First-principles data

[DFT (r2SCAN)] Nd2CuIn3 (P3m1): bulk modulus = 65 GPa
[DFT (r2SCAN)] orthorhombic Ir₅MgSc₆ (Immm, orthorhombic): bulk modulus = 151 GPa
[r²SCAN+rVV10] MgPTe3 (C2/m): bulk modulus = 23 GPa
[r²SCAN+rVV10] cubic Ca₃N₂ (Ia3̄, cubic): bulk modulus = 74 GPa
[r²SCAN+rVV10] trigonal Bi₃LuPr₂ (P3̄m1, trigonal): bulk modulus = 58 GPa
[DFT (r2SCAN)] Gd2Os (I4/mmm): bulk modulus = 57 GPa
[DFT (LDA)] triclinic TaHf₁₅C₈N₈ (P1, triclinic): bulk modulus = 286 GPa
[r²SCAN+rVV10] monoclinic Sn₂AsTe₄ (C2/m, monoclinic): bulk modulus = 40 GPa